## orthorhombic Sc4Sb3Se (Cmmm)
HSE06 hybrid DFT results
electronic DOS in a window of about ±0.4 eV centered on the Fermi energy: 0.262 states/eV per atom

## hexagonal AlCu2Hf (P63/mmc), neutral point defect Al_Hf, periodic cell with 32 atoms
GGA-PBEsol results
electronic DOS in a window of about ±0.4 eV centered on the Fermi energy: 0.388 states/eV per atom

## Ni3Ru4, (100)-cut slab, ≈8-Å-thick layer, film plane {221} in the underlying cubic frame
optB86b-vdW results
electronic DOS in a window of about ±0.2 eV centered on the Fermi energy: 1.427 states/eV per atom

## orthorhombic Sn3PtSr (Fmm2)
r2SCAN meta-GGA results
θD from elastic constants: 178.7 K

## WMo3Ge5Si3 (P4mm), neutral W vacancy, 48-atom cell, from the pure elements
PET-OMat-S (machine-learned potential) results
E_f: 2.6 eV

## Sc5CoNi4 (P4/mmm)
GGA-PBEsol results
polycrystalline shear wave velocity: 3.116 km/s
θD from elastic constants: 419.4 K

## tetragonal PdPt6Ru (P4/mmm), point defect Co_Pd, 1/4 substitution
HISS results
spin polarisation near the Fermi level: -19.55 %
highest spin moment of any atom: 3.029 μB

## tetragonal Sn4S5 (I4/m)
PBEsol+D3(BJ) results
remark: doubtful: it includes the strain energy of another functional's geometry
enthalpy of formation: -0.6 eV/atom